Computed values

Within transition-state theory on optB88-vdW//r2SCAN+rVV10, the reaction SiH2(NEt2)2 → SiH2(NEt2)2* (between the inhibitors; SiH2(NEt2)2 = bis(diethylamino)silane) at a full inhibitor layer of (dimethylamino)trimethylsilane (bound by SiMe3(NMe2) → SiC5H14N* + ½ H2; 1.9 per nm²) on pristine Ru(0001) (1.57 nm² cell, gas at 10 Pa) (remark: not checked against measurements; from a constrained structure, not a true saddle; other bonds change too; the inhibitors move aside, over an unknown barrier; the top may be a constrained point on the way into the layer; with estimated vibrations) is found to have a lg(r_net / s⁻¹) per site, competing pathways excluded, T = 150 °C of -0.8, a lg(r_net / s⁻¹) per site, competing pathways excluded, T = 250 °C of -2.0 and a lg(r_net / s⁻¹) per site, competing pathways excluded, T = 350 °C of -4.3.